## wurtzite zinc oxide, oxygen divacancy, charge +1, spin 1/2, about C1 symmetry, nucleus: Zn with 3 O at 1.93 Å, 3.3 Å from the atom with the most spin
r²SCAN on HSE06 geometries results
remark: this charge is never the stable one
quadrupole coupling eQVzz/h of ⁶⁷Zn: 44.5 MHz
net spin on the atom (in its Voronoi cell): 0.150 electrons

## InGaZnO4 (P2/m), N on O's site next to Sn on Ga's site, Ga and Zn ordered in rows, charge +1, spin 1/2, on the O site with 2 Ga and 2 Zn at a mean 2.03 Å, about C1 symmetry, nucleus: Zn with 4 O at 1.93 to 2.04 Å, 2.52 Å from the atom with the most spin
DD-PBE0 on HSE06 geometries results
remark: the sign means little, as η is near 1
quadrupole coupling eQVzz/h of ⁶⁷Zn: 10.5 MHz